Simulation summary

compound	functional	remark	standard potential E° vs. SHE [V]
the aqueous half-reaction [VOF3(H2O)]⁻ + H2O + H⁺ + e⁻ ⇌ [VF3(OH)(H2O)2]⁻	LC-ωPBE-D3(BJ)/SMD//B3LYP-D4 with no outer waters	the same calculation in ωB97M-V/SMD missed its lab check; the method's mean absolute error on like measurements is 0.44 V	0.15
aqueous [WOCl$_{2}$(OH)$_{2}$(H$_{2}$O)]⁻ + e⁻ = [WCl$_{2}$(OH)$_{4}$]²⁻	PBE0-D3(BJ)/SMD//B3LYP-D4 with 12 explicit outer waters	the method's mean absolute error on like measurements is 0.19 V	-0.84
the aqueous half-reaction [TiF2(OH)2(H2O)2] + H⁺ + e⁻ ⇌ [TiF2(OH)(H2O)3]	ωB97M-V/SMD//B3LYP-D4 with no outer waters	this method missed its lab check; the method's mean absolute error on like measurements is 0.49 V	-0.19
aqueous [WOCl$_{2}$(OH)(H$_{2}$O)$_{2}$]/[WCl$_{2}$(OH)$_{2}$(H$_{2}$O)$_{2}$] couple, [WOCl$_{2}$(OH)(H$_{2}$O)$_{2}$] + H⁺ + e⁻ ⇌ [WCl$_{2}$(OH)$_{2}$(H$_{2}$O)$_{2}$]	LC-ωPBE-D3(BJ)/SMD//B3LYP-D4 with no outer waters	the same calculation in ωB97M-V/SMD missed its lab check; the method's mean absolute error on like measurements is 0.44 V	-0.39
aqueous [TiOCl$_{3}$(H$_{2}$O)$_{2}$]⁻ + e⁻ = [TiCl$_{3}$(OH)$_{2}$(H$_{2}$O)]²⁻	r²SCAN-D4/SMD//B3LYP-D4 with 12 explicit outer waters	the method's mean absolute error on like measurements is 0.30 V	-0.73
the aqueous half-reaction [TeO2F(OH)3]²⁻ + 2 H⁺ + 2 e⁻ ⇌ [TeO2F(OH)]²⁻ + 2 H2O	PBE0-D3(BJ)/SMD//B3LYP-D4 with no outer waters	the same calculation in ωB97M-V/SMD missed its lab check; the method's mean absolute error on like measurements is 0.38 V	1.00
aqueous redox couple [TiCl(OH)$_{4}$(H$_{2}$O)]⁻/[TiCl(OH)$_{3}$(H$_{2}$O)$_{2}$]⁻, written as [TiCl(OH)$_{4}$(H$_{2}$O)]⁻ + H⁺ + e⁻ ⇌ [TiCl(OH)$_{3}$(H$_{2}$O)$_{2}$]⁻	r²SCAN-D4/SMD//B3LYP-D4 with 12 explicit outer waters	the method's mean absolute error on like measurements is 0.30 V	-0.64
aqueous half-reaction [CuF4(H2O)2]⁻ + e⁻ ⇌ [CuF4(H2O)]²⁻ + H2O	r²SCAN-D4/SMD//B3LYP-D4 with 12 explicit outer waters	the method's mean absolute error on like measurements is 0.30 V	1.61